First-principles data

At the DFT (LDA) level, MgAg2GeS4 (I-4) shows a hole mass (harmonic mean over directions) of 0.516 m_e. At the MGGAC level, Ag3GaP2O8 (C2/m) (remark: doubtful) shows a hole mass (harmonic mean over directions) of 3.175 m_e. According to PBEsol+D3, Sr2CaSbCl3 (P4/mmm) has a hole mass (harmonic mean over directions) of 0.294 m_e, a shear modulus (Hill average) of 19.91 GPa, a Young's modulus (Hill average) of 49.65 GPa, an elastic constant C11 of 78.35 GPa, an elastic constant C12 of 6.05 GPa and an elastic constant C13 of 7.51 GPa. At the DFT (r2SCAN) level, Cs4MoWO4S4 (C2) (remark: doubtful) shows a hole mass (harmonic mean over directions) of 2.628 m_e.